Simulation summary

DD-PBE0 + transition-state theory with r2SCAN prefactors predicts that V_O defect in amorphous In-Zn oxide, In/Zn = 1/1 (162-atom model no. 4) (remark: a learned potential made the glass; not checked against measurements) has a log10 of the defect diffusion coefficient in cm²/s at 200 °C, with the Fermi level at the CBM and trapping at charge 0 of -16.7 and a log10 of the defect diffusion coefficient in cm²/s at 300 °C, with the Fermi level at the CBM and trapping at charge 0 of -14.1.

HSE06 (relaxed in HSE06) + transition-state theory with r2SCAN prefactors predicts that amorphous indium magnesium oxide (In:Mg = 5:1 in atomic ratio) with interstitial hydrogen (145-atom model no. 2) (remark: a learned potential made the glass; the activation energy is too high, to judge by measurements on In-Ga-Zn oxides) has a log10 of the defect diffusion coefficient in cm²/s for charge state +1 at 100 °C of -20.9, a log10 of the defect diffusion coefficient in cm²/s for charge state +1 at 200 °C of -16.7, a log10 of the defect diffusion coefficient in cm²/s for charge state +1 at 300 °C of -13.9 and a log10 of the defect diffusion coefficient in cm²/s for charge state +1 at 400 °C of -12.0.

HSE06 + transition-state theory with r2SCAN prefactors gives amorphous tin zinc oxide (Sn:Zn = 1:1 in atomic ratio) with interstitial hydrogen (average over samples) (remark: a learned potential made the glass; the activation energy is too high, to judge by measurements on In-Ga-Zn oxides) a log10 of the defect diffusion coefficient in cm²/s at 100 °C, with the Fermi level at the CBM and trapping at charge -1 of -17.5, a log10 of the defect diffusion coefficient in cm²/s at 200 °C, with the Fermi level at the CBM and trapping at charge -1 of -14.2, a log10 of the defect diffusion coefficient in cm²/s at 300 °C, with the Fermi level at the CBM and trapping at charge -1 of -12.0 and a log10 of the defect diffusion coefficient in cm²/s at 400 °C, with the Fermi level at the CBM and trapping at charge -1 of -10.5.

HISS + transition-state theory with r2SCAN prefactors predicts that H interstitial in amorphous In-Sn-Zn-O (In:Sn:Zn = 4:1:1) (150-atom model no. 2) (remark: a learned potential made the glass; the activation energy is too high, to judge by measurements on In-Ga-Zn oxides) has a log10 of the defect diffusion coefficient in cm²/s for charge state +1 at 100 °C of -16.8, a log10 of the defect diffusion coefficient in cm²/s for charge state +1 at 200 °C of -13.6, a log10 of the defect diffusion coefficient in cm²/s for charge state +1 at 300 °C of -11.6 and a log10 of the defect diffusion coefficient in cm²/s for charge state +1 at 400 °C of -10.2.

HISS + transition-state theory with r2SCAN prefactors predicts that an O vacancy in amorphous InGaZnO4 (cooled at 3 K/ps) (168-atom sample no. 2) (remark: a learned potential made the glass; not checked against measurements; corrected for the glass's own relaxation) has a log10 of the defect diffusion coefficient in cm²/s at 100 °C, with the Fermi level at the CBM and trapping at charge 0 of -23.8.

HSE06 + transition-state theory with r2SCAN prefactors gives amorphous gallium zinc oxide (Ga:Zn = 1:2 in atomic ratio) with interstitial hydrogen (156-atom model no. 6) (remark: a learned potential made the glass; the activation energy is too high, to judge by measurements) a log10 of the defect diffusion coefficient in cm²/s for charge state +1 at 100 °C of -15.2, a log10 of the defect diffusion coefficient in cm²/s for charge state +1 at 200 °C of -12.3, a log10 of the defect diffusion coefficient in cm²/s for charge state +1 at 300 °C of -10.4 and a log10 of the defect diffusion coefficient in cm²/s for charge state +1 at 400 °C of -9.1.

HSE06 (relaxed in HSE06) + transition-state theory with r2SCAN prefactors predicts that H interstitial in amorphous In-W-Zn-O (In:W:Zn = 3:1:2) (155-atom model no. 1) (remark: a learned potential made the glass; the activation energy is too high, to judge by measurements on In-Ga-Zn oxides) has a log10 of the defect diffusion coefficient in cm²/s for charge state +1 at 100 °C of -15.5, a log10 of the defect diffusion coefficient in cm²/s for charge state +1 at 200 °C of -12.6, a log10 of the defect diffusion coefficient in cm²/s for charge state +1 at 300 °C of -10.7 and a log10 of the defect diffusion coefficient in cm²/s for charge state +1 at 400 °C of -9.5.

HSE06 + transition-state theory with r2SCAN prefactors gives H interstitial in amorphous In-Hf-Zn-O (In:Hf:Zn = 3:1:2) (average over samples) (remark: a learned potential made the glass; the activation energy is too high, to judge by measurements on In-Ga-Zn oxides) a log10 of the defect diffusion coefficient in cm²/s at 100 °C, with the Fermi level at the CBM and trapping at charge -1 of -18.7, a log10 of the defect diffusion coefficient in cm²/s at 200 °C, with the Fermi level at the CBM and trapping at charge -1 of -15.0, a log10 of the defect diffusion coefficient in cm²/s at 300 °C, with the Fermi level at the CBM and trapping at charge -1 of -12.7 and a log10 of the defect diffusion coefficient in cm²/s at 400 °C, with the Fermi level at the CBM and trapping at charge -1 of -11.1.